Computed values

Crystal & Symmetry & Case & Theory & Result & measured \\
\hline
BiTiF7 & P21 & - & a learned potential, harmonic, on a structure that the potential relaxed and DFT didn't & minimum optical mode frequency at Γ from a machine-learning force field (MLFF, imaginary modes negative) 55 1/cm; highest Γ-point phonon frequency without LO-TO splitting (machine-learning potential) 671 1/cm; phonon ω$_{min}$ over cell-doubling q (ML potential, < 0 if imaginary) 30 1/cm; wavenumber of the largest imaginary mode from a machine-learned force field (written as negative, 0 if absent) 0 1/cm; maximum phonon frequency (machine-learning potential) 734 1/cm; first moment of the normalised phonon DOS from a machine-learned potential 271 1/cm & - \\
hexagonal NbAgS$_2$ & P6$_3$/mmc, No. 194 & - & r2SCAN+rVV10 & heat of formation -0.96 eV atom⁻¹ & - \\
cubic BeMg$_3$Te$_4$ & P-43m, No. 215 & temperature: 300 & Boltzmann equation in r2SCAN+rVV10 & average lattice thermal conductivity at 300 K from the Boltzmann transport equation with r2SCAN 13.45 W/m·K; lattice thermal conductivity along the least conductive direction at 300 K (dispersion-corrected r2SCAN) 13.4 W/m·K; κ$_L$ anisotropy (max/min) at 300 K from the r²SCAN phonon BTE 1.00; average phonon linewidth-to-frequency ratio at 300 K from the Boltzmann transport equation with r2SCAN 0.75 %; off-diagonal fraction κ$_{OD}$/κ$_L$ at 300 K (BTE, r2SCAN) 0.77 % & - \\
orthorhombic antimony tribromide (SbBr$_3$) & Pnma, No. 62 & - & AMSET (r2SCAN's bands fitted to HSE06's, with spin-orbit coupling) & S (AMSET, p = 10¹⁹ cm⁻³, T = 300 K) 542 μV/K; inverse hole lifetime due to polar phonons in the impurity-free crystal at 300 K 337.8 per ps; polar optical phonon (POP) fraction of intrinsic hole scattering at 300 K 93 %; AMSET electrical conductivity at 300 K for a hole concentration of 10¹⁹ cm⁻³ 4 S/cm & - \\
cubic Ir$_2$HfMg & Fm-3m, No. 225 & - & DFT (r2SCAN) & r2SCAN electron-phonon resistivity at 300 K in the lowest-resistivity direction 9.81 uOhm cm; ratio of the largest to the smallest principal resistivity calculated with r2SCAN 1.00; Ziman resistivity ρ$_e$-ph at T = 77 K (r²SCAN) 1.66 uOhm cm; temperature coefficient of resistivity (TCR) due to electron-phonon scattering at 300 K, calculated with r2SCAN 0.360 % per K; Drude relaxation time at 300 K 219.6 fs; unscreened plasma frequency ω$_p$ from the r²SCAN functional 1.51 eV & - \\
CdSn12Te10S3 & R3 & - & DFT (r2SCAN) & compression modulus 28 GPa & - \\
Ga3Bi & Pbcm & - & r2SCAN+rVV10 & width of the energy window where the principal components of Re ε differ in sign 0.00 eV; C* (CIE L*C*h) 3; L* 86; colour coordinate a* 2; b* value -3; lowest principal plasma energy 0.97 eV & - \\
monoclinic Ni$_5$Mn$_5$Li$_3$Ge$_5$ & C2, No. 5 & - & DFT (r2SCAN) & mean atomic volume 13.0 Å³ per atom & - \\
(001)-oriented tetragonal Pb$_4$BaO$_5$ surface & P4/n, No. 85 & - & DFT (r2SCAN) & surface formation energy 0.09 J/m^2 & - \\
hexagonal Al$_{12}$BaO$_{19}$ & P6$_3$mc, No. 186 & - & DFT (r2SCAN) & net spin moment 0.00 Bohr magnetons per atom & - \\
orthorhombic Ti$_4$Cu$_3$Li$_2$Na$_3$O$_{12}$ & Cmcm, No. 63 & - & r2SCAN+U & computed VBM–CBM gap 2.12 eV & - \\
rhombohedral Ca$_2$BN$_2$Cl & R-3m, No. 166 & - & DFT (r2SCAN) & density ρ 2.44 g/cm^3; energy relative to the most stable decomposition products -48 meV/atom; atomization energy per atom 5.29 eV atom⁻¹ & Ca2BN2Cl (orthorhombic): density 2.523 g/cm³ (from X-ray cell) \\
monoclinic Nb$_2$Mg$_2$O$_7$ & C2/c, No. 15 & - & hybrid DFT (HSE06) & heat of formation -2.80 eV atom⁻¹ & - \\
monoclinic Sn$_3$Cd$_2$O$_8$ & C2/m, No. 12 & - & hybrid DFT (HSE06) & computed minimum direct energy gap 2.91 eV & - \\
rhombohedral Nb$_2$AlNa$_3$O$_6$ & R-3m, No. 166 & - & DFT (r2SCAN) & compression modulus 158 GPa & - \\
monoclinic TlSbO$_2$ & P2/c, No. 13 & - & DFT (r2SCAN) & density ρ 7.03 g/cm^3; energy relative to the most stable decomposition products 11 meV/atom; atomization energy per atom 3.77 eV atom⁻¹ & - \\
orthorhombic germanium difluoride (GeF$_2$) & P2$_1$2$_1$2$_1$, No. 19 & - & hybrid DFT (HSE06) & computed VBM–CBM gap 5.21 eV & - \\
(100)-oriented tetragonal AuBa$_2$P surface & I4$_1$/amd, No. 141 & - & r2SCAN+rVV10 & IP 3.18 eV & - \\
trigonal Zn$_2$Li$_4$P$_2$S & P-3m1, No. 164 & - & r2SCAN+D4 & compression modulus 57 GPa & - \\
rhombohedral SrAlGeO$_6$B & R-3, No. 148 & - & DFT (r2SCAN) & mean atomic volume 11.4 Å³ per atom & - \\
hexagonal Pt$_6$SbAsTe$_2$ & P-6m2, No. 187 & - & r2SCAN+D4 & density ρ 13.89 g/cm^3; energy relative to the most stable decomposition products 130 meV/atom; electronic density of states at the Fermi level N(E$_F$) 0.46 per eV per atom & - \\
tetragonal ZnZr$_3$ & P4/nmm, No. 129 & spin-orbit: if heavy & isotropic Eliashberg theory in r2SCAN & isotropic Eliashberg T$_c$ 4.5 K & - \\
rhombohedral Nb$_3$Ti$_3$Fe$_2$Ba$_7$KO$_{24}$ & R3m, No. 160 & - & r2SCAN+U & heat of formation -3.10 eV atom⁻¹ & - \\
(0001)-oriented trigonal Hf$_7$Ge$_2$N$_{10}$ surface & P-3m1, No. 164 & - & DFT (r2SCAN) & work function φ 4.76 eV & - \\